Crystal	Symmetry	System	Theory	Remark	Result
wurtzite AlN	-	Sb incorporated on the N sublattice, net spin 1 μB at charge +1 and 0 μB at charge 0	HISS	such values missed their lab check	energy released on relaxing charge state +1 from the equilibrium geometry of charge state 0 to its own 0.80 eV; Huang–Rhys factor S for relaxation in charge state +1 from the geometry of charge state 0 14; effective vibrational energy ħΩ of the charge +1 state along the +1/0 configuration coordinate 47 meV; energy released on relaxing charge state 0 from the equilibrium geometry of charge state +1 to its own 0.84 eV; Huang–Rhys factor S for relaxation in charge state 0 from the geometry of charge state +1 15; effective vibrational energy ħΩ of the charge 0 state along the +1/0 configuration coordinate 49 meV
ferroelectric orthorhombic HfO2	-	interstitial O, net spin 1 μB at charge -1 and 0 μB at charge -2	HISS	one charge is never the lowest (negative U); such values missed their lab check	energy released on relaxing charge state -1 from the equilibrium geometry of charge state -2 to its own 1.66 eV; Huang–Rhys factor S for relaxation in charge state -1 from the geometry of charge state -2 49; effective vibrational energy ħΩ of the charge -1 state along the -1/-2 configuration coordinate 30 meV; energy released on relaxing charge state -2 from the equilibrium geometry of charge state -1 to its own 2.02 eV; Huang–Rhys factor S for relaxation in charge state -2 from the geometry of charge state -1 55; effective vibrational energy ħΩ of the charge -2 state along the -1/-2 configuration coordinate 34 meV
beta-Si3N4	P63/m	Al on Si's site next to Si on N's site, on the N site with 3 Si neighbours at a mean 1.73 Å, net spin 1 μB at charge +1 and 0 μB at charge 0	HISS	one charge is never the lowest (negative U); the pair isn't bound at some charges; such values missed their lab check	energy released on relaxing charge state +1 from the equilibrium geometry of charge state 0 to its own 0.95 eV; Huang–Rhys factor S for relaxation in charge state +1 from the geometry of charge state 0 19; effective vibrational energy ħΩ of the charge +1 state along the +1/0 configuration coordinate 42 meV; energy released on relaxing charge state 0 from the equilibrium geometry of charge state +1 to its own 1.14 eV; Huang–Rhys factor S for relaxation in charge state 0 from the geometry of charge state +1 19; effective vibrational energy ħΩ of the charge 0 state along the +1/0 configuration coordinate 55 meV
ZrHfO4	Pc	H interstitial defect next to Al incorporated on the Zr sublattice, net spin 1 μB at charge -1 and 0 μB at charge -2, in a metastable form at charge -2	DD-r2SCAN	one charge is never the lowest (negative U); from an extrapolated curve; such values missed their lab check	energy released on relaxing charge state -2 from the equilibrium geometry of charge state -1 to its own 0.89 eV; Huang–Rhys factor S for relaxation in charge state -2 from the geometry of charge state -1 24
orthorhombic Si2N2O	Cmc21	Sb incorporated on the Si sublattice, net spin 1 μB at charge -2 and 0 μB at charge -3, in a metastable form at charge -2	DD-r2SCAN	one charge is never the lowest (negative U); the same atoms are lower as another defect; such values missed their lab check	energy released on relaxing charge state -2 from the equilibrium geometry of charge state -3 to its own 1.35 eV; Huang–Rhys factor S for relaxation in charge state -2 from the geometry of charge state -3 34; effective vibrational energy ħΩ of the charge -2 state along the -2/-3 configuration coordinate 35 meV; energy released on relaxing charge state -3 from the equilibrium geometry of charge state -2 to its own 1.38 eV; Huang–Rhys factor S for relaxation in charge state -3 from the geometry of charge state -2 39; effective vibrational energy ħΩ of the charge -3 state along the -2/-3 configuration coordinate 30 meV
4H-SiC	P63mc	H interstitial defect next to Ge incorporated on the Si sublattice, on the quasi-cubic site of Si, net spin 0 μB at charge +1 and 1 μB at charge 0, in a metastable form at charge +1	DD-r2SCAN	one charge is never the lowest (negative U); such values missed their lab check	energy released on relaxing charge state +1 from the equilibrium geometry of charge state 0 to its own 2.69 eV
zinc-blende ZnSe	F-43m	vacancy of Se, net spin 0 μB at charge +2 and 1 μB at charge +1	DFT-HSE06	one charge is never the lowest (negative U); from an extrapolated curve; such values missed their lab check	energy released on relaxing charge state +1 from the equilibrium geometry of charge state +2 to its own 0.76 eV
anatase TiO2	-	Cr incorporated on the Ti sublattice, net spin 2 μB at charge 0 and 3 μB at charge -1	HISS	such values missed their lab check	energy released on relaxing charge state 0 from the equilibrium geometry of charge state -1 to its own 1.13 eV; Huang–Rhys factor S for relaxation in charge state 0 from the geometry of charge state -1 19; effective vibrational energy ħΩ of the charge 0 state along the 0/-1 configuration coordinate 55 meV; energy released on relaxing charge state -1 from the equilibrium geometry of charge state 0 to its own 1.28 eV; Huang–Rhys factor S for relaxation in charge state -1 from the geometry of charge state 0 22; effective vibrational energy ħΩ of the charge -1 state along the 0/-1 configuration coordinate 52 meV
hexagonal La2O3	P-3m1	Ti incorporated on the La sublattice, net spin 0 μB at charge +1 and 1 μB at charge 0	DFT-HSE06	from an extrapolated curve; such values missed their lab check	energy released on relaxing charge state 0 from the equilibrium geometry of charge state +1 to its own 1.43 eV; Huang–Rhys factor S for relaxation in charge state 0 from the geometry of charge state +1 37
alpha-quartz GeO2	-	B incorporated on the Ge sublattice, net spin 1 μB at charge 0 and 0 μB at charge -1	DD-r2SCAN	such values missed their lab check	energy released on relaxing charge state 0 from the equilibrium geometry of charge state -1 to its own 1.64 eV; energy released on relaxing charge state -1 from the equilibrium geometry of charge state 0 to its own 2.35 eV
cubic Sc2O3	-	Mg incorporated on the Sc sublattice, on the Sc site with 6 O neighbours at a mean 2.12 Å, net spin 1 μB at charge 0 and 0 μB at charge -1, in a metastable form at charge 0	DFT-HSE06	the same atoms are lower as another defect; from an extrapolated curve; such values missed their lab check	energy released on relaxing charge state 0 from the equilibrium geometry of charge state -1 to its own 1.10 eV; Huang–Rhys factor S for relaxation in charge state 0 from the geometry of charge state -1 24
α-Al2O3	-	Re incorporated on the Al sublattice, net spin 2 μB at charge +2 and 3 μB at charge +1	DFT-r2SCAN	such values missed their lab check	energy released on relaxing charge state +2 from the equilibrium geometry of charge state +1 to its own 1.02 eV; Huang–Rhys factor S for relaxation in charge state +2 from the geometry of charge state +1 12; effective vibrational energy ħΩ of the charge +2 state along the +2/+1 configuration coordinate 75 meV; energy released on relaxing charge state +1 from the equilibrium geometry of charge state +2 to its own 1.07 eV; Huang–Rhys factor S for relaxation in charge state +1 from the geometry of charge state +2 12; effective vibrational energy ħΩ of the charge +1 state along the +2/+1 configuration coordinate 76 meV
diamond (C)	-	H interstitial defect next to a lattice vacancy, net spin 0 μB at charge +1 and 1 μB at charge 0	DFT-r2SCAN	may be a broken-symmetry spin state; such values missed their lab check	energy released on relaxing charge state +1 from the equilibrium geometry of charge state 0 to its own 0.11 eV; Huang–Rhys factor S for relaxation in charge state +1 from the geometry of charge state 0 1.2; effective vibrational energy ħΩ of the charge +1 state along the +1/0 configuration coordinate 95 meV; energy released on relaxing charge state 0 from the equilibrium geometry of charge state +1 to its own 0.12 eV; Huang–Rhys factor S for relaxation in charge state 0 from the geometry of charge state +1 1.2; effective vibrational energy ħΩ of the charge 0 state along the +1/0 configuration coordinate 97 meV
monoclinic Ga2O3	-	Ga vacancy next to Ca incorporated on the Ga sublattice, on the Ga site with 4 O neighbours at a mean 1.84 Å and the Ga site with 6 O neighbours at a mean 2.00 Å, net spin 2 μB at charge +2 and 1 μB at charge +1, in a metastable form at charge +2 and +1	DD-r2SCAN	one charge is never the lowest (negative U); the same atoms are lower as another defect; may be a broken-symmetry spin state; from an extrapolated curve; such values missed their lab check	energy released on relaxing charge state +2 from the equilibrium geometry of charge state +1 to its own 1.16 eV; Huang–Rhys factor S for relaxation in charge state +2 from the geometry of charge state +1 28
InGaZnO4	P2/m	Al on Zn's site next to a vacancy of Ga, with its cations ordered, net spin 1 μB at charge -1 and 0 μB at charge -2	DFT-HSE06	one charge is never the lowest (negative U); the same atoms are lower as another defect; such values missed their lab check	energy released on relaxing charge state -1 from the equilibrium geometry of charge state -2 to its own 0.87 eV; Huang–Rhys factor S for relaxation in charge state -1 from the geometry of charge state -2 28; effective vibrational energy ħΩ of the charge -1 state along the -1/-2 configuration coordinate 25 meV; energy released on relaxing charge state -2 from the equilibrium geometry of charge state -1 to its own 1.27 eV; Huang–Rhys factor S for relaxation in charge state -2 from the geometry of charge state -1 35; effective vibrational energy ħΩ of the charge -2 state along the -1/-2 configuration coordinate 33 meV
bixbyite Y2O3	-	interstitial O, net spin 1 μB at charge -1 and 0 μB at charge -2	DFT-HSE06	one charge is never the lowest (negative U); such values missed their lab check	energy released on relaxing charge state -1 from the equilibrium geometry of charge state -2 to its own 1.24 eV; Huang–Rhys factor S for relaxation in charge state -1 from the geometry of charge state -2 35; effective vibrational energy ħΩ of the charge -1 state along the -1/-2 configuration coordinate 30 meV; energy released on relaxing charge state -2 from the equilibrium geometry of charge state -1 to its own 1.70 eV; Huang–Rhys factor S for relaxation in charge state -2 from the geometry of charge state -1 45; effective vibrational energy ħΩ of the charge -2 state along the -1/-2 configuration coordinate 35 meV